First-principles data

formula & system & functional & C$_{Q}$(⁶⁹Ga) [MHz] & η & Voronoi atomic spin population ρ [electrons] & PAW-sphere p spin population of the atom [electrons] & d-orbital spin population in the atom's PAW sphere [electrons] \\
\hline
gallium mononitride & As$_\text{N}$–As$_\text{N}$ complex, charge +1, spin 1/2, about Cs symmetry, nucleus: Ga with 4 N at 1.95 to 1.96 Å, 3.31 Å from the atom with the most spin, mean of 2 alike & DFT-HSE06 & 5.27 & 0.30 & 0.001 & 0.001 & 0.001 \\